First-principles data

We ran r2SCAN+rVV10 on an α-In2Se3 monolayer (at +4% biaxial strain, uniform polarization reversal at fixed lattice, starting with the fourfold metal below and sixfold above, s is the path length over all atoms) (remark: not checked against measurements) and found that its energy relative to the start at s = 0.3 Å is 6.2 meV per 5-atom cell, its energy relative to the start at s = 0.61 Å is 21.3 meV per 5-atom cell, its energy relative to the start at s = 0.92 Å is 42.0 meV per 5-atom cell, its energy relative to the start at s = 1.24 Å is 63.3 meV per 5-atom cell, its energy relative to the start at s = 1.55 Å is 80.8 meV per 5-atom cell and its energy relative to the start at s = 1.86 Å is 93.1 meV per 5-atom cell.